at 1064 nm, r²SCAN carried to HSE06's gap by Miller's rule gives KSnH$_{3}$ (R3m) (wavelength: 1064) a maximum phase-matched d$_{eff}$ at 1064 nm of 0.00 pm/V, a nonlinear optical figure of merit d²/n³ for phase matching at 1064 nm of 0.00 pm²/V², a Kurtz–Perry effective NLO coefficient d$_{KP}$ at a fundamental wavelength of 1064 nm of 5.49 pm/V and a d$_{max}$ at 1064 nm for E(2ω) ∥ E(ω) of 7.16 pm/V. at 1064 nm, r²SCAN carried to HSE06's gap by Miller's rule predicts that NaNbO3 (R3c) (wavelength: 1064) has a maximum phase-matched d$_{eff}$ at 1064 nm of 8.47 pm/V, a nonlinear optical figure of merit d²/n³ for phase matching at 1064 nm of 7.565 pm²/V², a Kurtz–Perry effective NLO coefficient d$_{KP}$ at a fundamental wavelength of 1064 nm of 11.95 pm/V and a d$_{max}$ at 1064 nm for E(2ω) ∥ E(ω) of 15.91 pm/V. at 1064 nm, r²SCAN carried to HSE06's gap by Miller's rule gives TlPb(CO$_{3}$)F (P-6m2) (wavelength: 1064) a maximum phase-matched d$_{eff}$ at 1064 nm of 4.09 pm/V, a nonlinear optical figure of merit d²/n³ for phase matching at 1064 nm of 2.384 pm²/V², a Kurtz–Perry effective NLO coefficient d$_{KP}$ at a fundamental wavelength of 1064 nm of 3.99 pm/V and a d$_{max}$ at 1064 nm for E(2ω) ∥ E(ω) of 5.78 pm/V. at 1064 nm, r²SCAN carried to HSE06's gap by Miller's rule gives Li$_{2}$CaSiO$_{4}$ (I-42m) (wavelength: 1064) a maximum phase-matched d$_{eff}$ at 1064 nm of 0.28 pm/V, a nonlinear optical figure of merit d²/n³ for phase matching at 1064 nm of 0.02 pm²/V², a Kurtz–Perry effective NLO coefficient d$_{KP}$ at a fundamental wavelength of 1064 nm of 0.31 pm/V and a d$_{max}$ at 1064 nm for E(2ω) ∥ E(ω) of 0.43 pm/V. at 1064 nm, r²SCAN carried to HSE06's gap by Miller's rule gives Rb$_{2}$ZnTiO$_{4}$ (Cmc2$_{1}$) (wavelength: 1064) a maximum phase-matched d$_{eff}$ at 1064 nm of 2.34 pm/V, a nonlinear optical figure of merit d²/n³ for phase matching at 1064 nm of 1.14 pm²/V², a Kurtz–Perry effective NLO coefficient d$_{KP}$ at a fundamental wavelength of 1064 nm of 1.93 pm/V and a d$_{max}$ at 1064 nm for E(2ω) ∥ E(ω) of 3.34 pm/V. at 1064 nm, r²SCAN carried to HSE06's gap by Miller's rule gives Li$_{2}$Al$_{2}$SiS$_{6}$ (Cc) (wavelength: 1064) a maximum phase-matched d$_{eff}$ at 1064 nm of 1.94 pm/V, a nonlinear optical figure of merit d²/n³ for phase matching at 1064 nm of 0.46 pm²/V², a Kurtz–Perry effective NLO coefficient d$_{KP}$ at a fundamental wavelength of 1064 nm of 2.48 pm/V and a d$_{max}$ at 1064 nm for E(2ω) ∥ E(ω) of 3.86 pm/V.